1. LiLuS2 (I41/amd): HSE06 calculated band gap 3.0 eV